DFT results

Calculations on the (100) facet of Au6In2Sn (No. 12) (6.5 Å film) with hybrid DFT (HSE06) yield an electronic DOS in a window of about ±0.2 eV centered on the Fermi energy of 0.325 states/eV per atom.
With HSEsol, we obtain for Ti2NbGe2 (No. 127) an electronic DOS in a window of about ±0.2 eV centered on the Fermi energy of 0.351 states/eV per atom.
With DD-r2SCANH, we obtain for Rb2NaTlF6 (No. 225) a computed widest DOS gap near the Fermi level E_F of 8.986 eV and a computed HOMO-LUMO gap of 8.986 eV.
Calculations on bromine on the tellurium site (4-fold site) in Sc3Te4 (No. 55) (1 in 16) with DFT-PBEsol yield a ΔE_sub of -0.45 eV.
Calculations on the neutral copper interstitial in Fr2NiCl6 (No. 225) (36-atom cell, from the pure elements) with r2SCAN+rVV10 (remark: doubtful) yield a formation energy E_f of -1.67 eV.
Calculations on HfZr4Zn3 (No. 123) with hybrid DFT (HSE06) (remark: doubtful: it relaxed to a cell whose proportions differ from the given one's by over 8%) yield an electronic DOS in a window of about ±0.4 eV centered on the Fermi energy of 0.579 states/eV per atom.
With DFT-PBEsol, we obtain for Pb4AsI5 (C2/m) a speed of sound (shear waves, polycrystal) of 1.213 km/s and a Debye temperature Θ_D from the average sound velocity of 119.2 K.
With SevenNet-0 (machine-learned potential), we obtain for Sc2Ti2Ni8Al3Ga (No. 8) a Hill shear modulus of 38.69 GPa, an isotropic Young's modulus in the Voigt–Reuss–Hill (VRH) scheme of 106.3 GPa, a highest Γ-point phonon frequency of the simulation cell of 330.1 cm^-1, an enthalpy of mixing ΔH_mix from the P-6m2 end members ScTiNi4Al2 and ScTiNi4Ga2 of -1.319 meV per atom, a ν_VRH of 0.373 and a longitudinal acoustic velocity (polycrystalline average) of 5.661 km/s.
With DFT-PBEsol, we obtain for the (001) facet of MnFe3Ni2 (No. 12) (10.4 Å film) (remark: doubtful) a surface formation energy of 3.00 J m⁻².
With hybrid DFT (HSE06), we obtain for PuRu2Si2 (No. 139) an electronic DOS in a window of about ±0.4 eV centered on the Fermi energy of 0.384 states/eV per atom, a spin polarisation near the Fermi level of -1.88 % and a largest local spin magnetic moment μ_spin of 4.852 μB.
With DFT-PBEsol, we obtain for the (001) surface of MgZrSn (P4/nmm) (7.8 Å film) an electronic DOS in a window of about ±0.2 eV centered on the Fermi energy of 0.851 states/eV per atom.
Calculations on neutral cadmium on the tellurium site (next to 2 Cd and 4 Pb) in PbCdSTe (No. 25) (32-atom cell) with r2SCAN+rVV10 yield a mean outward NN displacement Δr around the defect of -0.049 Å and a largest host-atom relaxation distance of 0.511 Å.
With r2SCAN+D3(BJ), we obtain for germanium on the boron site in a sheet of AgBSe2 (1 in 8) an EA of 4.89 eV.
Calculations on V4CrMn (No. 123) with MACE-MPA-0 (machine-learned potential) yield a heat of formation of -0.17 eV per atom.
With DFT-PBEsol, we obtain for the (010) facet of Ca2LaIr (No. 62) (14.4 Å film) a surface formation energy of 0.62 J m⁻².
Calculations on cobalt on the bismuth site in trirutile-type MgBi2O6 (1 in 8) with vdW-DF (remark: doubtful: it includes the strain energy of another functional's geometry) yield a ΔE_sub of 0.70 eV.
Calculations on the neutral fluorine vacancy in NbGaF6 (No. 149) (24-atom cell) with DFT (LDA) yield a total spin moment m_s of the cell of 1 μB and a largest local spin magnetic moment μ_spin of 0.762 μB.
With r2SCAN+rVV10, we obtain for cadmium on the scandium site in orthorhombic lanthanum scandate (No. 62) (1 in 8) a total spin moment m_s of the cell of 1 μB and a largest local spin magnetic moment μ_spin of 0.167 μB.
With rMS-RPBEl, we obtain for Ag substituting for Ni in VNi (P4/nmm) (1 in 16) (remark: doubtful: it includes the strain energy of another functional's geometry) a ΔE_sub of 1.53 eV.
Calculations on CdHg2ZnS4 (I-42m) with SevenNet-0 (machine-learned potential) yield a lowest zone-center optical phonon frequency (negative if imaginary) of 31.02 cm^-1.
Calculations on the (100) facet of Cu2AlBS4 (No. 82) (5.1 Å film) with DFT (r2SCAN) (remark: doubtful: the cells may differ in a second way, such as a distortion that only some of them made, so their differences needn't come from the stated change) yield an EA of 4.11 eV.
Calculations on the (110) surface of MnFe2Ga (Fm-3m) (6.0 Å film) with DFT (r2SCAN) (remark: not the ground state; doubtful: it includes the strain energy of another functional's geometry) yield a surface formation energy of 1.78 J m⁻².
Calculations on a neutral Al vacancy (site 1 of 2) in In3Ga3Al2P8 (Pmm2) (64-atom cell, from the pure elements) with hybrid DFT (HSE06) (remark: doubtful: it includes the strain energy of another functional's geometry) yield a formation energy E_f of 6.11 eV.
Calculations on the neutral carbon vacancy in V2W3CN4 (No. 156) (40-atom cell, from the pure elements) with r2SCAN+SOC yield a formation energy E_f of 2.56 eV.